Computed values

r2SCAN gives interstitial H in amorphous In-Sn oxide (In:Sn = 9:1) (153-atom sample no. 1) (remark: a learned potential made the glass; not checked against measurements) a mean relative energy of all O-site configurations vs. the lowest-energy structure found, charge +1 of 0.86 eV and a standard deviation of the energy over all O sites, charge +1 of 0.38 eV.